First-principles data

transition-state theory on rev-vdW-DF2//r2SCAN+rVV10 run on H-terminated Si(100)-(2×1) with one H per dimer atom, reaction Si-H* + Si(nPr)Cl3 → Si-Si(nPr)Cl2* + HCl (ligand exchange on a hydrogen-ended surface), 1.18 nm² cell (remark: not checked against measurements; another reaction may be faster) finished: log10 of the number of barrier crossings per second per free site from the gas at 1 Torr, 100 °C = -17.9, log10 of the number of barrier crossings per second per free site from the gas at 1 Torr, 200 °C = -14.1, log10 of the number of barrier crossings per second per free site from the gas at 1 Torr, 300 °C = -11.6, log10 of the number of barrier crossings per second per free site from the gas at 1 Torr, 400 °C = -9.8, log10 of the rate constant in s⁻¹ from the adsorbed state at 100 °C = -9.9, log10 of the rate constant in s⁻¹ from the adsorbed state at 200 °C = -5.1
transition-state theory on HSE06-D3(BJ)//r2SCAN+rVV10 run on hydroxylated α-cristobalite SiO₂(101) with 4.9 single silanols per nm², reaction O-Hf(C5H5)(NMe2)2* + NH2 → O-Hf(C5H5)(NMe2)(NMeCH2)* + NH3 (hydrogen abstraction by a radical; following O-H* + HfCp(NMe2)3 → O-Hf(C5H5)(NMe2)2* + HNMe2; the grafted Hf is bonded to one O of the surface), 1.63 nm² cell (remark: not checked against measurements; depends on whether the radical takes a hydrogen bond) finished: log10 of the number of barrier crossings per second per free site from the gas at 1 Torr, 100 °C = 3.8, log10 of the number of barrier crossings per second per free site from the gas at 1 Torr, 200 °C = 3.7, log10 of the number of barrier crossings per second per free site from the gas at 1 Torr, 300 °C = 3.6, log10 of the number of barrier crossings per second per free site from the gas at 1 Torr, 400 °C = 3.6, log10 of the rate constant in s⁻¹ from the adsorbed state at 100 °C = 11.3